CdTiSO6 (P-31c, no. 163) by PET-MAD-S 1.6 (machine-learned potential) => modulus of rigidity (Hill average) 60.63 GPa, E_Hill 160.5 GPa, elastic modulus C11 335.2 GPa, elastic modulus C12 176.3 GPa, elastic modulus C13 78.13 GPa, elastic modulus C33 165.2 GPa
AlBr2I (C2/m, no. 12) by rev-vdW-DF2 => modulus of rigidity (Hill average) 10.65 GPa, E_Hill 27.04 GPa, VRH Poisson's ratio 0.269
Hg2Zn5S4Se3 (R3m, no. 160) by Stillinger-Weber (force field) => modulus of rigidity (Hill average) 27.93 GPa, E_Hill 74.54 GPa, elastic modulus C11 110.0 GPa, elastic modulus C12 56.01 GPa, elastic modulus C13 54.60 GPa, elastic modulus C33 126.0 GPa
La2AgSi (Fm-3m, no. 225) by PET-OMAD-S (machine-learned potential) => modulus of rigidity (Hill average) 11.10 GPa, E_Hill 31.47 GPa, elastic modulus C11 69.47 GPa, elastic modulus C12 60.14 GPa, elastic modulus C44 19.59 GPa, VRH Poisson's ratio 0.417
HfNbO4 (I-4m2, no. 119) by SevenNet-0 (machine-learned potential) => modulus of rigidity (Hill average) 26.83 GPa, E_Hill 76.10 GPa, elastic modulus C11 268.1 GPa, elastic modulus C12 179.6 GPa, elastic modulus C13 115.9 GPa, elastic modulus C33 150.4 GPa
NaBa2O6At (Fm-3m, no. 225) by PBEsol => modulus of rigidity (Hill average) 47.79 GPa, E_Hill 119.7 GPa, elastic modulus C11 154.8 GPa, elastic modulus C12 43.34 GPa, elastic modulus C44 43.14 GPa
TiTaNiAl5 (P2, no. 3) by PET-OMat-S (machine-learned potential) => modulus of rigidity (Hill average) 67.87 GPa, E_Hill 172.3 GPa, VRH Poisson's ratio 0.270, polycrystalline P-wave velocity 6.121 km s⁻¹, isotropic aggregate V_S 3.438 km s⁻¹, elastic-constant Debye temperature T_D 459.1 K
Ti2N2BrI (Pmm2, no. 25) by PET-OMAD-S+D3(BJ) (machine-learned potential) => modulus of rigidity (Hill average) 42.65 GPa, E_Hill 103.7 GPa, VRH Poisson's ratio 0.216
InGa2Al2P5 (C222, no. 21) by SevenNet-l3i5 (machine-learned potential) => modulus of rigidity (Hill average) 38.32 GPa, E_Hill 97.51 GPa, max. Γ phonon freq. (computed cell) 423.3 1/cm, energy difference ΔE with respect to the I-4m2 ordered configuration -8.223 meV per atom, VRH Poisson's ratio 0.272, empirically estimated Vickers hardness 5.786 GPa
germanium monophosphide (GeP) (P-3m1, no. 164) by r2SCAN+D3(BJ) (remark: doubtful: it relaxed to a cell whose proportions differ from the given one's by over 8%) => modulus of rigidity (Hill average) 28.64 GPa, E_Hill 68.29 GPa, elastic modulus C11 163.8 GPa, elastic modulus C12 33.22 GPa, elastic modulus C13 17.00 GPa, elastic modulus C33 20.54 GPa
Ti4Ru5Al (P4/mmm, no. 123) by PET-OMat-S (machine-learned potential) => modulus of rigidity (Hill average) 104.5 GPa, E_Hill 267.6 GPa, elastic modulus C11 383.3 GPa, elastic modulus C12 114.8 GPa, elastic modulus C13 111.5 GPa, elastic modulus C33 385.7 GPa
Sc2NbSbO8 (Cmmm), on the lattice of Sc2BiSbO8 by SevenNet-0 (machine-learned potential) => modulus of rigidity (Hill average) 77.23 GPa, E_Hill 196.8 GPa, VRH Poisson's ratio 0.274, polycrystalline P-wave velocity 7.289 km s⁻¹, isotropic aggregate V_S 4.065 km s⁻¹, elastic-constant Debye temperature T_D 575.9 K
CoNi6AgAl8 (Cmmm, no. 65) by PET-OMat-S (machine-learned potential) => modulus of rigidity (Hill average) 66.11 GPa, E_Hill 172.9 GPa, VRH Poisson's ratio 0.308, polycrystalline P-wave velocity 6.248 km s⁻¹, isotropic aggregate V_S 3.292 km s⁻¹, elastic-constant Debye temperature T_D 472.2 K
Al5P3As2 (C2, no. 5) by PET-MAD-S 1.6 (machine-learned potential) => modulus of rigidity (Hill average) 44.41 GPa, E_Hill 111.0 GPa, VRH Poisson's ratio 0.250, empirically estimated Vickers hardness 6.706 GPa, polycrystalline P-wave velocity 6.749 km s⁻¹, isotropic aggregate V_S 3.897 km s⁻¹
CsRbSrH4 (Cmcm, no. 63) by PET-OMat-S (machine-learned potential) => modulus of rigidity (Hill average) 8.06 GPa, E_Hill 20.58 GPa, VRH Poisson's ratio 0.276, polycrystalline P-wave velocity 3.010 km s⁻¹, isotropic aggregate V_S 1.674 km s⁻¹, elastic-constant Debye temperature T_D 188.4 K
Cd2MgS3 (Cc, no. 9) by PBEsol => modulus of rigidity (Hill average) 17.63 GPa, E_Hill 48.19 GPa, VRH Poisson's ratio 0.367, polycrystalline P-wave velocity 4.589 km s⁻¹, isotropic aggregate V_S 2.104 km s⁻¹